Computed values

Calculations on YGa5 (space group Cmmm) with r2SCAN yield a real relative permittivity (n² − k²) at 633 nm of -30 and an imaginary part of the relative permittivity at 633 nm of 40.

Calculations on Ge2Ir3Sc3Si (space group P-62m) with r2SCAN yield a σ_abs/V for a small spherical nanoparticle in water at λ = 400–700 nm of 15 μm²/μm³ and a σ_abs/V for a small spherical nanoparticle in water at λ = 700–1350 nm of 4.0 μm²/μm³.

With r2SCAN, we obtain for C2HfTa (space group P4/mmm) an average partial charge on hafnium by Bader partitioning of 2.05 e, an average partial charge on tantalum by Bader partitioning of 2.01 e and an average partial charge on carbon by Bader partitioning of -2.03 e.

With r2SCAN, we obtain for AsCoZr (space group F-43m) a ∂E_g/∂p of 5.1 meV/GPa, a calculated dE_g/d ln V of -0.83 eV, a calculated V(∂E_g^dir/∂V) of -1.76 eV and a bulk modulus B of 163 GPa.

Calculations on CsF6RhZn (space group Imma) with r2SCAN shifted to the HSE06 gap yield an E_onset (direct absorption, α = 1/μm) of 3.81 eV, a calculated optical absorption onset relative to E_g of 0.24 eV, an E_onset (direct absorption, α = 10/μm) of 4.16 eV, an α_direct at λ = 589 nm of 0.00 per μm and an ideal PCE at 0.5 μm absorber thickness (direct transitions only) of 0.3 %.

With r2SCAN, we obtain for CoHfNaS3 (space group P21/m) a magnetic moment of 0.33 μB per atom.

Calculations on KNa2RbSe2 (space group P4mm) with r2SCAN+rVV10 yield a m_h (∥ ab) of 1.4 m0 and a hole effective mass along the c axis of 18 m0.

With r2SCAN+rVV10, we obtain for Cd3Te2S (space group P3m1) an average partial charge on cadmium by Bader partitioning of 0.71 e, an average partial charge on tellurium by Bader partitioning of -0.60 e and an average partial charge on sulfur by Bader partitioning of -0.93 e.

With r2SCAN, we obtain for NiSi2Ti2 (space group C2/m) a σ_abs/V for a small spherical nanoparticle in water at λ = 400–700 nm of 15 μm²/μm³ and a σ_abs/V for a small spherical nanoparticle in water at λ = 700–1350 nm of 5.2 μm²/μm³.

With r2SCAN shifted to the HSE06 gap, we obtain for CaLa2ZrO6 (space group R-3) a long-wavelength refractive index of 1.99, an ε_∞ of 3.98, a 589 nm refractive index of 2.03, a zero-frequency electronic birefringence Δn(0) of 0.053, a Δn at 589 nm of 0.056 and a ν_d of 40.

Calculations on B2Ir5PSc2 (space group P4/mbm) with r2SCAN yield a volume of 13.1 Å3/atom.

With r2SCAN, we obtain for TiNiCu (space group Pnma) a real relative permittivity (n² − k²) at 633 nm of 13 and an imaginary part of the relative permittivity at 633 nm of 22.

With r2SCAN, we obtain for SrLa2Ag2Al7 (space group R-3m) a strontium electric field gradient (V_zz) of 3.63 ×10²¹ V/m², an electric field gradient asymmetry η at the strontium nucleus of 0.00, a magnitude of the Sr quadrupole coupling constant of 26.8 MHz, a highest nuclear quadrupole resonance frequency of strontium of 4.46 MHz, a lanthanum electric field gradient (V_zz) of -0.79 ×10²¹ V/m² and an electric field gradient asymmetry η at the lanthanum nucleus of 0.00.

Calculations on Sc10C3Bi4 (space group I4/mmm) with r2SCAN yield a plasma frequency of 2.94 eV, a root-mean-square Fermi velocity of 3.08 ×10⁵ m/s, a ρ·λ of 18.6 ×10⁻¹⁶ Ω m², a smallest principal plasma frequency of 1.74 eV, a maximum Drude plasma frequency of 3.39 eV and a figure of merit ρλ along the optimal transport axis of 14.1 ×10⁻¹⁶ Ω m².

Calculations on CuRu4V3 (space group R-3m) with r2SCAN yield a copper electric field gradient (V_zz) of -0.36 ×10²¹ V/m², an electric field gradient asymmetry η at the copper nucleus of 0.00, a magnitude of the Cu quadrupole coupling constant of 1.94 MHz and a highest nuclear quadrupole resonance frequency of copper of 0.969 MHz.

Calculations on O8Pr2Se2Ta3 (space group Pnnm) with r2SCAN yield an average partial charge on praseodymium by Bader partitioning of 2.21 e, an average partial charge on tantalum by Bader partitioning of 2.70 e, an average partial charge on oxygen by Bader partitioning of -1.30 e and an average partial charge on selenium by Bader partitioning of -1.06 e.

Calculations on cuspidine-type Ga2Gd4O9 with r2SCAN yield a shear modulus G of 60.7 GPa, a modulus of elasticity of 155 GPa, a negative ratio of transverse to axial strain of 0.28, a density of 6.98 g/cc, a bulk modulus B of 117 GPa and a universal anisotropy index A^U of 0.05.

Calculations on AuCu2Pd (space group I4/mmm) with r2SCAN yield a real relative permittivity (n² − k²) at 633 nm of -10 and an imaginary part of the relative permittivity at 633 nm of 16.

With r2SCAN+rVV10 shifted to the HSE06 gap, we obtain for Ba2TaAs3 (space group Cmce) an index of refraction along a at a wavelength of 589 nm of 2.77, a refractive index at 589 nm for light polarized along b of 3.99 and a real part of the refractive index for E ∥ c at 589 nm of 3.75.

With r2SCAN, we obtain for FeRhAs (space group P21/m) a mean Bader atomic volume of iron of 10.5 Å^3, a mean Bader atomic volume of rhodium of 15.8 Å^3 and a mean Bader atomic volume of arsenic of 15.0 Å^3.

Calculations on La4Mn3RuSi4 (space group P-4m2) with r2SCAN yield a magnetic moment at the Ru site of -0.24 Bohr magnetons.

With r2SCAN, we obtain for Au5Mg (space group C2/m) an elastic stiffness constant C11 of 178 GPa, an elastic stiffness constant C12 of 125 GPa, an elastic stiffness constant C13 of 110 GPa, an elastic stiffness constant C22 of 168 GPa, an elastic stiffness constant C23 of 112 GPa and an elastic stiffness constant C33 of 178 GPa.

Calculations on Al2Br8Cu (space group C2/m) with r2SCAN+U+rVV10 yield a highest spin moment in any atom-centred sphere of 0.48 Bohr magnetons.

With r2SCAN, we obtain for Cl2LaO2Pm (space group P4mm) a shortest Pm–O distance of 2.34 angstrom, a shortest La–O distance of 2.37 angstrom, a shortest Pm–Cl distance of 3.10 angstrom and a shortest La–Cl distance of 3.16 angstrom.